compound & space group & method & remark & net moment [μB/atom] \\
\hline
Pd$_3$NaSb$_2$ & P6mm & r2SCAN meta-GGA & - & 0.00 \\
CaGeN$_2$ & P2$_1$2$_1$2$_1$ & r2SCAN meta-GGA & - & 0.00 \\
LiWO$_3$(OH)·H$_2$O & P1 & r2SCAN+rVV10 & - & 0.00 \\
delafossite LuAgO$_2$ & R-3m & r2SCAN+rVV10 & - & 0.00 \\
PbUO2F6 & R-3 & r2SCAN meta-GGA & - & 0.00 \\
Li$_3$N$_6$Cl & C2/m & r2SCAN+rVV10 & - & 0.00 \\
K$_2$P$_2$S$_6$ & Immm & r2SCAN meta-GGA & - & 0.00 \\
NbS$_2$Cl$_2$ & C2/m & r2SCAN+rVV10 & - & 0.00 \\
AgS & P-6m2 & r2SCAN meta-GGA & - & 0.00 \\
FeNbB$_3$ & Cmcm & GGA-PBEsol & - & 0.00 \\
CoYBN & P4/nmm & r2SCAN meta-GGA & - & 0.00 \\
Tm4IrHg2Cd & P4/mmm & r2SCAN meta-GGA & 4f moments left out & 0.00 \\
ThCl$_2$ & R-3m & r2SCAN+rVV10 & - & 0.00 \\
Ba2Au2Te & R-3m & r2SCAN+rVV10 & - & 0.00 \\
ordered Ge$_{0.75}$Si$_{0.25}$O$_2$ & Cmmm & HSE06 hybrid DFT & - & 0.00 \\
PdNa$_2$Cl$_4$ & P4/m & GGA-PBEsol & - & 0.00 \\
Zr$_2$BP & R-3m & r2SCAN meta-GGA & - & 0.00 \\
LaSe2 & P4/nmm & r2SCAN+rVV10 & - & 0.00 \\
TiCs$_2$As$_2$ & Ibam & r2SCAN+rVV10 & - & 0.00 \\
Os$_2$Y$_2$I & P-6m2 & r2SCAN+rVV10 & the magnetic order is undecided & 0.04 \\
Ti$_4$CaCN$_4$ & R-3m & r2SCAN meta-GGA & - & 0.00 \\
LiZn2ScO4 & R-3m & HSE06 hybrid DFT & - & 0.00 \\
Al2CF2 & P3m1 & r2SCAN+D4 & - & 0.00 \\
AlSrGeH & P3m1 & HSE06 hybrid DFT & - & 0.00 \\
NdTc4Si2 & Cmmm & r2SCAN meta-GGA & 4f moments left out & 0.00 \\
ordered Cs$_{0.5}$Rb$_{0.5}$OCN & Pma2 & r2SCAN meta-GGA & - & 0.00 \\
IrV$_2$B$_2$ & Cmmm & r2SCAN meta-GGA & - & 0.00 \\
CaICl3 & P2/m & r2SCAN+rVV10 & - & 0.00 \\
BiTeBr & P3m1 & HSE06+D3 & - & 0.00 \\
NiTiB & Cmcm & r2SCAN meta-GGA & - & 0.00 \\
Ir3PtB & P3m1 & r2SCAN meta-GGA & - & 0.00 \\
In$_2$Hf$_2$CCl$_2$ & R-3m & r2SCAN+rVV10 & - & 0.00 \\